DFT results

bare C54-TiSi2(001), reaction MoO2Cl2 → MoO2Cl* + Cl* at a full inhibitor layer of pyridine (bound by pyridine → C5H4N* + H*; 3.8 per nm²), less one molecule per cell,, 1.57 nm² cell, gas at 10 Pa
functional: transition-state theory on optB88-vdW//r2SCAN+rVV10
remark: not checked against measurements; from a constrained structure, not a true saddle; other bonds change too; the slab has a lower form; with estimated vibrations
log10 of the backward rate constant (s⁻¹) at 400 °C: 11.5

amorphous multicomponent oxide with In, Ga and Zn cations in a mole ratio of 1:3:6, O atom (bonded to 2 Ga and 1 Zn; 3.80 Å from the defect) at an O vacancy (charge +2; the missing O was bonded to 1 In, 1 Ga and 1 Zn; nearest metals Ga at 2.3 Å, Zn at 2.4 Å, In at 2.5 Å, Ga at 2.7 Å and Zn at 3.2 Å)
functional: LAK on r2SCAN geometries
remark: such values missed their lab check; a learned potential made the glass
¹⁷O quadrupolar coupling constant C_Q: 5.71 MHz

bare α-Al2O3(0001), C atom (bonded to 2 H, C and Zn, and to Al of the surface; C-C 1.54 Å, C-Zn 2.02 Å, C-surface Al 2.31 Å) of intact adsorbed ZnEt2, coverage 0.73 per nm²
functional: r2SCAN ΔSCF on r2SCAN+rVV10 geometries
remark: not checked against measurements; at best metastable, as a reacted form is lower
core-level C 1s binding-energy shift (relative to C bonded to 2 H, C and Zn in gaseous ZnEt2): 0.60 eV
initial-state part of the C 1s shift (relative to C bonded to 2 H, C and Zn in gaseous ZnEt2): 1.58 eV
final-state (screening) part of the C 1s shift (relative to C bonded to 2 H, C and Zn in gaseous ZnEt2): -0.98 eV

isolated neutral Ga–Sb atom pair, lowest electronic state found, relative to the separate atoms
functional: scalar-relativistic LDA
remark: not checked against measurements
potential energy of interaction with the atoms 0.3 Å apart: 9581.5 eV
potential energy of interaction with the atoms 0.35 Å apart: 6439.9 eV
potential energy of interaction with the atoms 0.4 Å apart: 4537.7 eV
potential energy of interaction with the atoms 0.45 Å apart: 3218.3 eV
potential energy of interaction with the atoms 0.5 Å apart: 2292.1 eV
potential energy of interaction with the atoms 0.6 Å apart: 1255.4 eV

gas-phase reaction SiH2(CH3)2 → SiHCH3 + CH4
functional: transition-state theory on r2SCAN-D4//PBE0-D3(BJ) with Lindemann falloff
remark: the same calculation in ωB97M-V missed its lab check on main-group rates
log10 of the pressure-dependent rate constant in s⁻¹ at 300 °C and 100 Pa of N₂: -12.7

a-In-Ga-Zn-O (In:Ga:Zn = 2:1:2) containing an F_i defect, at a site where it rests at charge -1 as a fluoride ion, with F bonded to Zn at 2.03 Å, In at 2.26 Å, Zn at 2.48 Å, Fermi level at the conduction band minimum, against ½F2
functional: HISS
remark: a learned potential made the glass; not checked against measurements; one site in one model
formation energy at charge -1: -3.56 eV

AlNiY (space group P6̄2m), r2SCAN structure
functional: LAK + Boltzmann transport with a constant mean free path
remark: the same calculation in r2SCAN missed its lab check; a component's sign depends on the scattering that is assumed; so anisotropic that a polycrystal's value can lie far from the mean
ordinary Hall coefficient for B ∥ a and ω_cτ ≪ 1 at 295 K (R_H < 0 for electrons): 0.816 ×10⁻¹⁰ m³/C
weak-field ordinary Hall constant at 295 K for a c-axis field (positive if hole-like): -0.508 ×10⁻¹⁰ m³/C
ordinary ⟨R_H⟩ (295 K, B → 0, orientation average): 0.375 ×10⁻¹⁰ m³/C

rutile (O₂Ti), Ar in an interstitial position (Arᵢ)
functional: HSE06
remark: the guest may have taken a host atom's site
nearest-neighbour Ar–Ti distance, charge state +2: 2.42 Å

bare (110) face of RuO₂, reaction H2 → H* + H*, 1.18 nm² cell
functional: optB88-vdW//r2SCAN+rVV10
remark: not checked against measurements; its electronic state is in doubt; r2SCAN+rVV10's magnetism here may be an artefact
energy of the adsorbed products relative to the separated reactants: -0.93 eV

vitreous Si₂N₂O, one H2 molecule, at one cell's lowest site, centred 2.44 Å from the nearest atom of the undisturbed glass, closest contact H to O 2.21 Å, at rest
functional: r2SCAN+rVV10
remark: a learned potential made the glass
highest harmonic frequency of the guest (host atoms fixed): 4320 cm⁻¹
2nd highest harmonic frequency of the guest (host atoms fixed): 560 cm⁻¹
guest harm. vib. freq. (3rd highest, glass fixed): 510 cm⁻¹
4th highest harmonic vibrational wavenumber of the guest in the rigid glass: 440 cm⁻¹
5th highest harmonic vibrational wavenumber of the guest in the rigid glass: 400 cm⁻¹
6th highest harmonic vibrational wavenumber of the guest in the rigid glass: 250 cm⁻¹

first intermediate in the aqueous cleavage of the Si-N bond of Si(NH2)3-NHSi(NH2)3 (a cluster model of silicon nitride) by water, 3 further explicit waters, in pure water, associative path; at this point: adduct
functional: B3LYP-D4/C-PCM
length of the Si–N bond to the leaving group: 1.751 Å
length of the new Si-O bond: 1.728 Å
angle between the newly bound group and the leaving group at the reaction center: 97 degrees

amorphous SiO₂ with 4.1 OH/nm², reaction O-H* + MoO2Cl2 → O-MoO2Cl* + HCl at a full inhibitor layer of butyl(dimethylamino)dimethylsilane (bound by SiMe2(nBu)(NMe2) + H* → SiC6H15* + C2H7N; 2.1 per nm²), less one molecule per cell,, 1.45 nm² cell
functional: r2SCAN+rVV10
remark: one patch of a glass that a learned potential made; the slab has a lower form
Bader charge of the reacting O atom at the transition state: -1.42 e
Bader charge of the reacting H atom at the transition state: 0.49 e
Bader charge of the reacting Mo atom at the transition state: 2.56 e
Bader charge of the reacting Cl atom at the transition state: -0.50 e